{"compound": "TiN", "space_group": "Fm-3m", "system": "ordered alloy with Fe on 1 of 8 Ti sites, neutral Ti7FeN8 cell of symmetry Fm-3m, in tension along [100], other stresses relaxed", "method": "r²SCAN", "magnetic moment per 16-atom cell at 0% tensile strain [Bohr magnetons]": 3.55, "magnetic moment per 16-atom cell at 1% tensile strain [Bohr magnetons]": 3.53, "magnetic moment per 16-atom cell at 2.5% tensile strain [Bohr magnetons]": 3.49, "magnetic moment per 16-atom cell at 5% tensile strain [Bohr magnetons]": 3.43, "magnetic moment per 16-atom cell at 7.5% tensile strain [Bohr magnetons]": 3.39, "magnetic moment per 16-atom cell at 10% tensile strain [Bohr magnetons]": 3.39}
{"compound": "cobalt", "space_group": "Fm-3m", "system": "under uniaxial tension along [111], all other stress components relaxed", "method": "GGA-PBEsol", "remark": "past the first instability in PBEsol", "magnetic moment per 1-atom cell at 27.5% tensile strain [Bohr magnetons]": 1.76, "magnetic moment per 1-atom cell at 30% tensile strain [Bohr magnetons]": 1.77, "magnetic moment per 1-atom cell at 32.5% tensile strain [Bohr magnetons]": 1.77}